Computed values

compound; symmetry; system; functional; remark; γ_surf [J/m²]
AlB2-type B2Hf (11-20); P6/mmm; 7.8 Å thick film; DFT-LDA; doubtful: it includes the strain energy of another functional's geometry; 4.19
CdMgTe3Zn (11-20); P3m1; 6.8 Å thick film; DFT (PBE); -; 0.25
ordered Mg0.8Zn0.2S (100); C2/m; 15.9 Å thick film; r2SCAN meta-GGA; doubtful: it includes the strain energy of another functional's geometry; 1.24
Cd2MgTe5Zn2 (010); Imm2; 8.9 Å thick film; r2SCAN meta-GGA; doubtful: it includes the strain energy of another functional's geometry; 0.30